Calculated properties

formula & space group & system & theory & remark & result \\
\hline
Zn₂Ru₂O₅ & Pca2₁, no. 29 & - & DFT (r2SCAN) & - & formation energy -1.24 eV per atom \\
Sc₃HfH₈ & Pm3̄m, no. 221 & - & the RPA on formation and cohesion (on r2SCAN's orbitals) & - & formation energy by the RPA -0.64 eV per atom; cohesive energy by the RPA 3.70 eV per atom \\
Ti₂VAl & P4₂/mmc, no. 131 & - & DFT (r2SCAN) & the magnetic order is undecided & largest atomic moment 1.76 μB; magnetisation 0.07 T; size of the spin polarisation at Fermi level 3 %; lead of parallel spins over the best other order -135 meV per magnetic atom \\
Sr₂HfS₄ & Pbam, no. 55 & (001) surface & r2SCAN+rVV10 & - & surface energy 0.75 J/m² \\
CoGa2Al6 & P-62m & - & DFT (r2SCAN) & - & net magnetic moment 0.00 μB per atom \\
MnFeO₂(OH) & C2/c, no. 15 & - & r2SCAN+U+rVV10 & - & formation energy -1.64 eV per atom \\
Mg3NbO5 & P1 & - & DFT (r2SCAN) & - & volume 10.4 Å³ per atom \\
CsIBr2 & Pnma & (011) surface & r2SCAN+rVV10 & - & surface energy 0.19 J/m² \\
CaTiVCoCu & Imma, no. 74 & - & DFT (r2SCAN) & the magnetic order is undecided & net magnetic moment 0.00 μB per atom \\
Sr2GeO4 & I4/mmm & - & DFT (r2SCAN) & - & formation energy -2.67 eV per atom \\
Be₂AlGe₂N₅ & P3̄m1, no. 164 & - & DFT (r2SCAN) & - & density 4.69 g/cm³; energy above competing phases 252 meV/atom; cohesive energy 4.97 eV/atom \\
ordered Rb₀.₅Li₀.₅Cl & P3₁21, no. 152 & - & DFT (r2SCAN) & - & formation energy -2.15 eV per atom \\
Mg₂CoIr₅B₂ & P4/mbm, no. 127 & - & DFT (r2SCAN) & - & formation energy -0.44 eV per atom \\
HfAl₄GeSb & Pmm2, no. 25 & - & DFT (r2SCAN) & - & volume 21.4 Å³ per atom \\
MoMnFe & P4₁22, no. 91 & - & DFT (r2SCAN) & - & density 8.68 g/cm³; energy above competing phases 164 meV/atom; cohesive energy 4.34 eV/atom; states at Fermi level 0.87 per eV per atom \\
Heusler Fe₂TiSb & - & - & DFT (r2SCAN) & - & density 8.38 g/cm³; energy above competing phases 137 meV/atom; cohesive energy 4.29 eV/atom; states at Fermi level 0.29 per eV per atom \\